the gas-phase dissociative ionization e⁻ + Hf(OMe)2 → Hf(OMe)⁺ + OCH3 + 2 e⁻; CCSD(T)//ωB97X-D3(BJ) (remark: not checked against measurements; spin-contaminated); thermochemical threshold energy at 0 K 11.41 eV
gaseous MoCl5(SMe), name: pentachloro(methanethiolato)molybdenum; ωB97M-V//ωB97X-D3(BJ) (remark: spin-contaminated); Mo 4d share of the orbital emptied by vertical ionization 61 %; Cl 3p share of the orbital emptied by vertical ionization 36 %; root-mean-square radius of the orbital emptied by vertical ionization 1.7 Å
gas-phase electron-impact dissociative ionization e + CoCl2(AsH3) → CoCl(AsH3)⁺ + Cl + 2e; ωB97M-V//ωB97X-D3(BJ) (remark: not checked against measurements); thermochemical threshold energy at 0 K 11.14 eV
baddeleyite-type hafnia, technetium replacing hafnium, total spin moment of 0 μB in the +3 charge state and 1 μB in the +2 charge state; DD-r²SCAN (remark: the host also self-traps holes; such values missed their lab check); vertical photoionization energy (hole release from charge +3) 1.64 eV
ligand-dissociation step Mo(cyclo[CCHCHCHCHCH])(C6H6)* ⟶ Mo(C6H6)* + cyclo[CCHCHCHCHCH]* at the Mo(111) surface; rev-vdW-DF2; Mo-C distance in the transition state (breaking bond) 3.35 Å; magnitude of the transition state's imaginary frequency (rigid slab) 68 cm-1; net Bader charge on the adsorbate in the transition state -2.32 e; zero-point correction to the forward barrier -0.08 eV
gas-phase reaction InCl2(OCH2CF3) → InCl2 + OCH2CF3; a collision-limit estimate on PBE0-D3(BJ) (remark: not checked against measurements); log10 of an upper bound on the high-pressure rate constant in s⁻¹ (200 °C) -11.3; log10 of an upper bound on the high-pressure rate constant in s⁻¹ (300 °C) -5.8; log10 of an upper bound on the high-pressure rate constant in s⁻¹ (400 °C) -1.9
an isolated pair of neutral Cs and La atoms, lowest electronic state found, spin-unrestricted; scalar-relativistic r²SCAN; net number of unpaired spins (0.45 Å apart) 2; net number of unpaired spins (0.5 Å apart) 0.00; net number of unpaired spins (0.6 Å apart) 0.00; net number of unpaired spins (0.8 Å apart) 4; net number of unpaired spins (0.9 Å apart) 2; net number of unpaired spins (1 Å apart) 2
IrAl in Pm-3m, slip by 1/2[1-11] on (110), under 3% tensile strain along the plane's normal, counting the work against that constant stress; RPBE on r²SCAN geometries (remark: not checked against measurements; the energy rises all the way to the end); unstable stacking fault energy (relaxed only along the normal) 779 mJ/m²
amorphous 1:1:4 indium-gallium-zinc oxide, O atom (of a hydroxyl; neighbours Ga at 1.92 Å (which has 4 O), Zn at 2.09 Å (4 O), Zn at 2.14 Å (4 O); H at 1.004 Å; 1.0 Å from the defect) at interstitial H (charge +1; as a hydroxyl; nearest metals Ga at 2.5 Å, Zn at 2.5 Å, Zn at 2.5 Å, Zn at 2.6 Å and Zn at 2.9 Å); HSE06 ΔSCF on r²SCAN geometries (remark: a learned potential made the glass; without the cell's charged background, about 0.2 eV higher per unit of positive charge); core-level O 1s binding-energy shift (relative to its element's mean in the defect-free film) 2.13 eV
gaseous nitrogen trifluoride (NF3), F atom (bonded to N; one of 3 alike), isolated molecule; RPBE ΔSCF on r²SCAN+rVV10 geometries; core-level F 1s binding energy (from the vacuum level, calibrated to one measured line) 694.59 eV; core-level F 1s binding-energy shift (relative to F bonded to H in gaseous HF) 0.28 eV
cleavage of the CrO–Cl bond in gas-phase CrOCl; r²SCAN-D4//ωB97X-D3(BJ) (remark: not checked against measurements); bond dissociation energy at 0 K 4.40 eV
gas-phase VO homolysis to V and O; CCSD(T)//ωB97X-D3(BJ) (remark: not checked against measurements; some of this molecule's thresholds have a large triples correction; a ground state's spin is unsure); bond dissociation energy at 0 K 6.49 eV
an adlayer of SiCl on Ni-terminated δ-Ni2Si(100) (axes b < a < c), 1.05 nm² cell; r²SCAN+rVV10//rev-vdW-DF2 (remark: not checked against measurements); mean formation energy per adsorbate (1.0 per nm², against SiH4(g), HCl(g) and H2(g)) -1.72 eV; mean formation energy per adsorbate (5.7 per nm², against SiH4(g), HCl(g) and H2(g)) -2.05 eV; mean formation energy per adsorbate (7.6 per nm², against SiH4(g), HCl(g) and H2(g)) -2.07 eV; mean formation energy per adsorbate (8.6 per nm², against SiH4(g), HCl(g) and H2(g)) -1.89 eV; mean formation energy per adsorbate (9.6 per nm², against SiH4(g), HCl(g) and H2(g)) -1.73 eV; mean formation energy per adsorbate (10.5 per nm², against SiH4(g), HCl(g) and H2(g)) -1.52 eV
free-standing (100) slab of polar orthorhombic (Pca21) ZrO2 with 2 cation layers, polar axis along c, 2 H2O adsorbed on each surface per 26 Å² cell; LDA on r²SCAN+rVV10 geometries (remark: the same calculation in r2SCAN+rVV10 missed its lab check); surface energy (mean of both faces, relative to the crystal and free H2O at 0 K) -0.48 J/m2
the reaction CH3C(CH)CHC(CH2)CH3* → CH3C(CH)CHC(CH)CH3* + H* on Ru(10-15); harmonic transition-state theory on optB88-vdW//rev-vdW-DF2 (remark: the same calculation in rev-vdW-DF2 missed its lab check on barriers); log10 of the forward rate constant in s⁻¹ (200 °C) 9.7; log10 of the forward rate constant in s⁻¹ (300 °C) 10.2; log10 of the forward rate constant in s⁻¹ (400 °C) 10.6; log10 of the backward rate constant in s⁻¹ (300 °C, per site at unit coverages) 6.5
the gas-phase abstraction Ru(cymene)(chd) + H → Ru(cyclo[CH2CHCHCHCHCH])(cymene) + H2, chd: 1,3-cyclohexadiene, cymene: p-cymene; PW6B95-D3(BJ)//ωB97X-D3(BJ) (remark: the same calculation in ωB97M-V missed its lab check on transition metals' reaction enthalpies); reaction enthalpy at 298 K -82.7 kJ/mol